Simulation summary

Calculations on the etch step H2O2(g) → H2O (near the surface, with no covalent bond to it) + O (on the site's own Si and its neighbour Si), with the surface's Si-Si parted (the first reaction of H2O2 near the Si-Si back bond of (*O)(*Si)(*SiH)SiH; O inserted in one of its back bonds) on Si(100)-(2×1) passivated with one H per dimer atom (two per dimer) (lateral cell area of 1.18 nm²) with HSE06-D3(BJ)//r2SCAN+rVV10 (remark: r2SCAN+rVV10 missed its lab check on barriers; another bond may react more easily) yield an E_a from the adsorbed state of 0.90 eV, an apparent activation barrier relative to the separated reactants of 0.59 eV, a reverse activation energy of 6.24 eV and an overall activation barrier (maximum energy increase from any state to a subsequent one) of 0.90 eV.
Calculations on the reaction O-H* + O-BCl2* → (O)2BCl* + HCl (later ligand exchange; following O-H* + BCl3 → O-BCl2* + HCl; the grafted B is bonded to one O and one OH of the surface) on non-crystalline SiO2 with 4.1 surface OH per nm² (1.45 nm² slab cell) with r2SCAN+rVV10 (remark: this method missed its lab check on barriers; one patch of a glass that a learned potential made) yield an activation energy of 0.56 eV and an energy barrier of the reverse surface reaction, from adsorbed products of 0.86 eV.